Task: estimate the r2SCAN result for a Ga atom (neighbours O at 1.83, 1.83 and 1.94 Å; H at 1.60 Å; nearest metal Zn at 2.80 Å; 1.6 Å from the defect) at an O vacancy holding one H (charge +1; as H on metal; the missing O was bonded to 2 Ga and 2 Zn; nearest metals Ga at 2.2 Å, Zn at 2.4 Å, Ga at 2.4 Å, Zn at 2.6 Å and Ga at 3.5 Å) in amorphous GaZnO_x (Ga/Zn = 2/1) (remark: such values missed their lab check; a learned potential made the glass).
Answer: ⁷¹Ga quadrupole coupling constant (C_Q) 25.7 MHz and electric-field-gradient (EFG) asymmetry η 0.43